Computed values

Task: estimate the PBE result for YCu2 (Imma).
Answer: K_0 82 GPa

Task: estimate the r²SCAN result for Pa2V (P6/mmm).
Answer: heat of formation 0.11 eV per atom

Q: What does r2SCANh give for BiLa3O2S4 (P4/nmm)?
A: The heat of formation is -2.45 eV per atom.

Task: estimate the r2SCAN+U+rVV10 result for CsMnF4 (Pbam).
Answer: density 4.50 g/cm³ and decomposition energy ΔE_d (compound minus competing phases) -21 meV per atom